First-principles data

WVO4 (space group I41md); DFT-PBEsol; density of states N(E) averaged over approximately E_F ± 0.4 eV 0.421 states/eV per atom